wurtzite AlN with Y on 33.3% of the cation sites, (0001) film at 0% biaxial strain, one quasi-random Al32Y16N48 cell / r²SCAN+rVV10 / unit-cell volume per cation site 25.05 Å^3 / c/a 1.545 / average internal parameter u 0.3930 / σ_∥ (mean in-plane stress, tensile positive) 0.0 GPa
LiNbO3 in R3c, no. 161, LiNbO3-type structure, in tension along [0001], other stresses relaxed / r2SCAN (remark: past the first instability in r2SCAN) / effective elastic modulus of the slowest sound wave at tensile strain ε = 12.5% -5.2 GPa / effective elastic modulus of the slowest sound wave at tensile strain ε = 15% -21.5 GPa / effective elastic modulus of the slowest sound wave at tensile strain ε = 17.5% -39.2 GPa
bare Mo(110), C atom (in C8H10O2Ru; bonded to 3 H and C; one of 2 alike) of reacted tricarbonyl(2,3-dimethylbutadiene)ruthenium (split into C8H10O2Ru (on Mo) and CO (on Mo)), coverage 0.89 per nm² / r²SCAN ΔSCF on r²SCAN+rVV10 geometries (remark: its lab check passed, but had no case like this; other products may be lower; the hole is probably overscreened in this small cell; a charge-transfer final state, so the main line may lie higher) / C 1s core-level binding energy relative to E_F (calibrated against one experimental peak) 285.04 eV
interstitial O atom in a TiN(001)/amorphous SiO2/TiN(001) structure with 1.7 O/nm² added, 2.2 Å inside the electrode from interface 1, 8.6×10¹³ per cm² / r2SCAN (remark: one site in one model; the defect moves or rebonds away from this site; not checked against measurements) / defect formation energy for electrons exchanged with the electrode Fermi level, with respect to O2 molecules -1.89 eV